1. sapphire (alumina), S_{O}, charge +1, spin 1/2, about C2 symmetry, nucleus: Al with 5 O at 1.77 to 2.06 Å and 1 S at 2.13 Å, 2.13 Å from the atom with the most spin, mean of 2 alike: r2SCAN on HSE06 geometries (remark: this charge is never the stable one; the isotropic part lacks core polarization) isotropic component of the aluminum-27 hyperfine interaction -15.0 MHz, b(²⁷Al) = (A∥ − A_iso)/2 0.04 MHz